DFT results

- CrFe3B2 (Fmm2): r2SCAN + spin-orbit coupling local orbital moment on Cr for spin quantisation along the a axis 0.013 μB, local orbital moment on Cr for spin quantisation along the c axis 0.020 μB
- monoclinic C2H6Ag2N12 (C2/c), holes: r2SCAN + spin-orbit coupling (remark: The undoped crystal's own electrons and holes change the coefficient by 10 μV/K or more up to 10¹⁸ per cm³ at 600 K and up to 10¹⁹ at 900 K, and the second set's often at heavier doping and lower temperature too. Those values hang on the gap, and on giving electrons and holes the same relaxation time. r2SCAN usually makes a gap too narrow. HSE06 gives these bands a gap of 1.70 eV) thermoelectric power (TEP) at room temperature with doping of 1e+21 per cubic centimetre 46 μV K⁻¹